Simulation summary

Task: estimate the RPBE//r²SCAN+rVV10 result for the reaction Si(acnac)2* + Hacnac(g) → Si(acnac)3* + H* (on O) (acnac = 4-iminopent-2-en-2-olate) at a top Si atom (originally bonded to 4 O) on amorphous SiO$_2$ presenting 1.4 free OH per nm² (periodic surface cell, 1.45 nm² in area) (remark: not checked against measurements; a state is an ion pair, not a neutral adsorbed molecule; a state may be metastable; another Si also takes a fifth neighbour, which the equation doesn't show; crowded by its periodic images; one patch of a glass that a learned potential made; the site is in a strained three-membered ring; the surface is metastable, as it has a lower form).
Answer: reaction energy of ligand uptake -0.51 eV

Q: What does PBEsol on HSE06 geometries give for Li in an interstitial position paired with La on the Hf site in monoclinic HfO$_2$ (charge +1, spin 1/2, about C1 symmetry, nucleus: O with 3 Hf at 2.03 to 2.13 Å, 2.74 Å from the atom with the most spin) (remark: the sign means little, as η is near 1)?
A: The C$_Q$(¹⁷O) is 0.57 MHz.